Calculated properties

As measured, C3N4 (cubic (c-C3N4), primitive) has a density of 2.62 g/cm³ (X-ray density, recovered to ambient, X-ray diffraction).
Q: What does r²SCAN+rVV10 give for tricarbon tetranitride in P63/mmc (no spin)?
A: The D_calc is 2.22 g/cc and the energy of cohesion is 5.78 eV/atom.

Task: estimate the r2SCAN result for Co2MnO5(OH) in P1.
Answer: shear modulus G 37 GPa and modulus of elasticity 96 GPa